Compound, System, Theory, Remark, Energy difference ΔE relative to the perovskite structure [meV per formula unit]
4H polytype of CaTiO3, fully relaxed, HSE06 on r2SCAN+rVV10 geometries, not checked against measurements; the 4H hexagonal cell's phonons weren't tested, 373.3
SrHfO3 adopting a defect-pyrochlore lattice, fully relaxed, GGA-PBEsol, not checked against measurements; the defect-pyrochlore cell's phonons weren't tested, 1578.2
NaNbO3 in the ilmenite (FeTiO3-type) structure, fully relaxed, DFT-LDA, not checked against measurements; the ilmenite-type cell's phonons weren't tested, 69.6
SrCeO3 adopting a defect-pyrochlore lattice, fully relaxed, r2SCAN+rVV10, not checked against measurements; the defect-pyrochlore cell is probably only metastable; the defect-pyrochlore cell is partly reconstructed; the defect-pyrochlore cell's phonons weren't tested, 376.8